Simulation summary

## Co(0001) on C(0001) (graphite structure)
r2SCAN+rVV10 results
remark: this method failed its lab check
interfacial cleavage energy: 0.50 J/m²
work of adhesion (limited to the metal's work of cohesion): 0.50 J/m²
measured: Co on C (graphite): work of adhesion = 3.2 J/m² (1773 K, liquid metal, contact angle)

## trigonal Gd1 K3 O6 Sb2 in P$\bar{3}$m1
r2SCAN + spin-orbit coupling results
Gd orbital moment for magnetization along the c axis: 0.016 Bohr magnetons
m$_{L}$(Gd) with spins along the a direction: 0.016 Bohr magnetons

## hexagonal Ir3 Sr1 Zn2 in P6/mmm
r²SCAN results
elastic shear modulus: 33.1 GPa
elastic modulus (E): 92.9 GPa
universal anisotropy index A^U: 7.6

## orthorhombic C1 Co2 Si1 Y2 in Immm
r²SCAN results
remark: The state that began with all its spins parallel has moments of quite other sizes, and lies 34 meV per spin above this order in r2SCAN, which is far less than in the model. So its spins don't follow the model, and none of these values can be relied on
Curie–Weiss temperature: -26 K
spin-wave velocity along the fastest direction: 170 km s⁻¹